Calculated properties

[optB86b-vdW] AbA BcB-stacked WS2 bilayer at 0° twist, 0.5 GPa pressure applied perpendicular to the layers, first letter is the lowest site, anion sites in capitals (remark: not checked against measurements): valence band maximum with respect to the top-surface vacuum level = -5.515 eV, CB edge position vs. top vacuum level = -4.109 eV
[r2SCAN+rVV10] a parallel bilayer of MoS2 in AbA BcB stacking, at -4% biaxial strain, sites lettered from the bottom, anions in capitals (remark: not checked against measurements): VBM at K relative to the vacuum level above = -6.022 eV, projected weight of the highest-energy valence band state on layer 1 from the bottom = 0.00 %, projected weight of the highest-energy valence band state on layer 2 from the bottom = 100 %, CBM energy at 0.54 of the distance from Γ to K, referenced to the top-surface vacuum level = -4.347 eV, layer-projected weight of the conduction band minimum (CBM) on layer 1 from the bottom = 56 %, layer-projected weight of the conduction band minimum (CBM) on layer 2 from the bottom = 44 %